DFT results

LaCo2GeN in Cmcm was studied in PBEsol+DMFT, where its max. long-lived d moment (PM state) equals 0.445 μ_B, its maximum short-time (τ = 0) d-shell moment equals 1.541 μ_B and its quasiparticle mass enhancement equals 1.681. Within PBEsol+DMFT, BaSrNi4Zn6 in Amm2 is found to have a max. long-lived d moment (PM state) of 0.048 μ_B, a maximum short-time (τ = 0) d-shell moment of 0.907 μ_B and a quasiparticle mass enhancement of 1.141. TaCr5 in Cmmm, No. 65 was studied in PBEsol+DMFT, where its max. long-lived d moment (PM state) equals 0.165 μ_B, its maximum short-time (τ = 0) d-shell moment equals 1.964 μ_B and its quasiparticle mass enhancement equals 1.231. Sc3Zr3MnBi2 in P-62m, No. 189 was studied in PBEsol+DMFT, where its max. long-lived d moment (PM state) equals 1.214 μ_B, its maximum short-time (τ = 0) d-shell moment equals 2.361 μ_B and its quasiparticle mass enhancement equals 1.299. MnFeBr4 in R-3m was studied in PBEsol+DMFT, where its max. long-lived d moment (PM state) equals 4.862 μ_B and its maximum short-time (τ = 0) d-shell moment equals 4.875 μ_B. MnFeAl2 in Fm-3m was studied in PBEsol+DMFT, where its max. long-lived d moment (PM state) equals 2.420 μ_B and its maximum short-time (τ = 0) d-shell moment equals 2.816 μ_B. The (100) surface plane of CrFeCo2 in I-4m2, No. 119 (slab thickness = 3.5 Å) was studied in PBEsol+DMFT, where its max. long-lived d moment (PM state) equals 4.464 μ_B and its maximum short-time (τ = 0) d-shell moment equals 4.533 μ_B. Within PBEsol+DMFT, the (001) surface plane of CsTiTe2 in C2/c, No. 15 (slab thickness = 8.8 Å) is found to have a max. long-lived d moment (PM state) of 1.230 μ_B and a maximum short-time (τ = 0) d-shell moment of 1.799 μ_B. Ta substituting for Ca (Ta_Ca) in Ca2Pd3Ga in R-3m, No. 166 (25% Ta-doped) was studied in PBEsol+DMFT, where its max. long-lived d moment (PM state) equals 0.015 μ_B and its maximum short-time (τ = 0) d-shell moment equals 0.662 μ_B. FeMn2S4 in Cm, No. 8 was studied in PBEsol+DMFT, where its max. long-lived d moment (PM state) equals 3.837 μ_B and its maximum short-time (τ = 0) d-shell moment equals 3.970 μ_B. Within PBEsol+DMFT, Cr substituting for Ru (Cr_Ru) in RuIr3 in P63/mmc, No. 194 (site fraction 1/6) is found to have a max. long-lived d moment (PM state) of 0.387 μ_B and a maximum short-time (τ = 0) d-shell moment of 2.098 μ_B. Within PBEsol+DMFT, RhCo in P4/mmm, No. 123 is found to have a max. long-lived d moment (PM state) of 1.022 μ_B, a maximum short-time (τ = 0) d-shell moment of 1.759 μ_B and a quasiparticle mass enhancement of 2.293. Mg2VRh5B2 in P4/mbm, No. 127 was studied in PBEsol+DMFT, where its max. long-lived d moment (PM state) equals 0.510 μ_B and its maximum short-time (τ = 0) d-shell moment equals 1.868 μ_B. A neutral P vacancy (Vac_P) in MgMnVP2O8F2 in P-1, No. 2 (30-atom supercell) was studied in PBEsol+DMFT, where its max. long-lived d moment (PM state) equals 3.795 μ_B and its maximum short-time (τ = 0) d-shell moment equals 3.906 μ_B. YFeAl4 in Pmma, No. 51 was studied in PBEsol+DMFT, where its max. long-lived d moment (PM state) equals 0.249 μ_B, its maximum short-time (τ = 0) d-shell moment equals 1.666 μ_B and its quasiparticle mass enhancement equals 1.230. Vanadium substituting for Ag in wurtz-stannite Ag2CdGeS4 (site fraction 1/8) was studied in PBEsol+DMFT, where its max. long-lived d moment (PM state) equals 3.697 μ_B and its maximum short-time (τ = 0) d-shell moment equals 3.780 μ_B.